Simulation summary

r2SCAN gives orthorhombic Sn₄Sr₃ (space group Cmcm) a magnetic moment of 0.0 μB per atom.